compound; system; method; Si–F distance of the newly created bond at the product geometry [Å]
slab of Si(111) in which every first-layer atom is bonded to one CH₃; etch step (*Si)3Si(CH3) + HF(g) → (*Si)3SiF + CH4(g) (HF replacing CH3), supercell cross-section 1.15 nm²; r²SCAN+rVV10; 1.64